Simulation summary

Compound; Space group; Method; Distance to the convex hull [meV/atom]; Mass per unit volume [g/cm³]
sodium cobalt manganese oxide Na₃Co₂MnO₆; C2/m; r2SCAN+U; 39; 4.78